Calculated properties

We ran PBEsol on the (001) surface plane of CrGeTe2 [Pnnm] (6.1 Å slab) and found that its work function is 4.5 eV. When the (100) surface plane of Pt2GeSi [Pmn21] (5.4 Å slab) is calculated with PBEsol, the work function is 4.8 eV. When the (010) surface plane of rhodium silicide (RhSi) [P21/c] (4.6 Å slab) is calculated with LDA, the work function is 5.0 eV. When the (111) surface plane of L12 Fe3Pd (6.5 Å slab) is calculated with r2SCAN, the work function is 4.7 eV. When a neutral Ge vacancy (next to 2 S and 3 Se) in a sheet of Ge4SSe3 (32-atom cell) is calculated with r2SCAN, the work function is 4.9 eV. When the (10-10) surface of AuAg [R-3m] (5.1 Å film) is calculated with PBE, the work function is 4.8 eV. We ran PBEsol on the (110) surface plane of tantalum phosphide (TaP) [I41md] (4.7 Å slab) and found that its work function is 4.7 eV. When the (110) surface plane of barium strontium platinum antimonide (BaSrPt2Sb6) [Amm2] (8.0 Å slab) is calculated with r2SCAN, the work function is 3.8 eV.